PBE0-D4//rev-vdW-DF2 predicts that solid Ir(C15H23Si2)(cod) (C15H23Si2 has SMILES C[Si](C)(C)c1cc([Si](C)(C)C)[c-]2ccccc12) (molecular crystal, space group P21/c, 4 formula units per primitive cell, hypothetical packing copied from the Co analogue) (remark: the same calculation in rev-vdW-DF2 missed its lab check on differences between like compounds) has a static sublimation energy (no vibrations) of 121.1 kJ/mol, a sublimation enthalpy at 298 K (estimated as the static energy minus 2RT) of 116.1 kJ/mol and a D4 dispersion part of the static sublimation energy of 150.0 kJ/mol.
r²SCAN-D4//ωB97X-D3(BJ) predicts that the gas-phase ion-pair formation e⁻ + CoH(CO)4 → CoH(CO)3⁻ + CO⁺ + e⁻ (remark: not checked against measurements; the double hybrid and the other functionals disagree) has a thermochemical threshold energy at 0 K of 13.57 eV.
transition-state theory on rev-vdW-DF2//r²SCAN+rVV10 gives the reaction Cl* + SiH4 → H* + SiH3Cl on Cl-passivated Si(100)-2×1 with each dimer atom bonded to one Cl (1.18 nm² supercell, gas pressure 10 Pa) (remark: this method missed its lab check on sticking probabilities) a log10 of the net rate per site in s⁻¹, ignoring competing reactions (150 °C) of -15.3, a log10 of the net rate per site in s⁻¹, ignoring competing reactions (250 °C) of -12.0, a log10 of the net rate per site in s⁻¹, ignoring competing reactions (350 °C) of -9.8 and a log10 of the net rate per site in s⁻¹, ignoring competing reactions (450 °C) of -8.1.
r²SCAN gives an O atom (bonded to 1 In, 1 Ga and 1 Zn; 3.18 Å from the defect) at an O vacancy holding one H (charge +1; as H on metal; the missing O was bonded to 2 Ga and 1 Zn; nearest metals Ga at 1.8 Å, Ga at 2.1 Å, Zn at 2.7 Å, In at 3.6 Å and In at 3.9 Å) in amorphous InGaZnO4 with a low mass density of 5.24 g cm⁻³ (remark: such values missed their lab check; a learned potential made the glass) a quadrupole coupling C_Q of ¹⁷O of 5.34 MHz and a field-gradient asymmetry η of 0.39.
RPBE gives diffusion of the Ti self-interstitial along the metastable form of the coincidence interface of C54 TiSi2(001) with N-terminated wurtzite AlN(000-1) (surface unit cell ratio 4:9, rotation angle 0.1°, AlN strain 2.5% and 1.9%, axis convention a < b < c) (remark: the same calculation in r2SCAN missed its lab check; an idealized interface; the defect's lowest form includes an antisite, and might come apart; not relaxed in its magnetic state; the clean interface may be only metastable) a segregation energy from the same defect in bulk TiSi2 (negative if bound) of -3.68 eV.
r²SCAN predicts that an Al vacancy in HfAl (space group Cmcm) (remark: not checked against measurements) has a migration volume (along c) of 1.5 Å³, a Vineyard attempt frequency (along c) of 9.8 THz and a magnitude of the saddle's imaginary frequency (along c) of 4.9 THz.
rev-vdW-DF2 gives the reaction Ti(N(CH3)2)(Cp)* → Ti(Cp)* + N(CH3)2* on N/Ti-terminated TiN(100) (remark: this method missed its lab check; the saddle has no imaginary mode on a rigid slab) an activation barrier from the adsorbed reactant of 1.81 eV.
r²SCAN predicts that an isolated Mo atom dissolved in a-SiO2 (OH:Si = 1:6) (q = +1, cell-to-cell mean) (remark: the glass is a bond-switching model) has a Bader charge of Mo (at the start of migration) of 1.76 e, a net spin moment (at the start of migration) of 3 μB, a distance from Mo to its nearest atom (at the start of migration) of 1.76 Å and a strain energy of the glass (at the start of migration) of 6.83 eV.
r²SCAN+rVV10 predicts that TiO2 with a rutile-type crystal structure ((101) film strained 25% of the way to the lattice of RuO2, space group P21/c, the ideal rutile cell's axes) (remark: this method missed its lab check; r2SCAN+rVV10 missed a lab check of how strain shifts anatase's soft mode; undoped rutile TiO2 comes out much too soft) has a soft-mode frequency along a of 111 cm-1, a soft-mode frequency along b of 121 cm-1, a soft-mode frequency along c of 111 cm-1, a soft-mode share of the ionic permittivity along a of 0.49, a soft-mode share of the ionic permittivity along b of 0.98 and a soft-mode share of the ionic permittivity along c of 0.57.
r²SCAN-D4//ωB97X-D3(BJ) gives the AlH2 + OH dissociation channel of the isolated AlH2(OH) molecule (remark: not checked against measurements) a bond dissociation energy at 0 K of 5.34 eV.
r²SCAN molecular dynamics gives the recoil ejection of CuBr from the surface of initially bare Cu(111), then modified (added Br: 1.5 per nm²) (kick along the outward normal to the group CuBr as a whole with ligands that it shared with its neighbours, which has 9 Cu-Cu and 2 Br-Cu bonds to the surface and whose Cu lies 2.02 Å below the highest atom, 0.66 nm² cell at 0 K, one trajectory after a recoil of 5.29 eV) a rise of the CuBr (at 217.18 fs) of 3.55 Å and a rise of the CuBr (at 282.95 fs) of 4.02 Å.
a collision-limit estimate on r²SCAN-D4//PBE0-D3(BJ) predicts that the gas-phase reaction TaCl(NMe2)4 → Ta(NMe2)4 + Cl (remark: not checked against measurements) has a log10 of an upper bound on the high-pressure rate constant in s⁻¹ (200 °C) of -30.8, a log10 of an upper bound on the high-pressure rate constant in s⁻¹ (300 °C) of -22.5 and a log10 of an upper bound on the high-pressure rate constant in s⁻¹ (400 °C) of -16.7.